Calculated properties

When Au₂MgCa (P2₁/m) is calculated with r²SCAN, the bulk modulus is 47 GPa.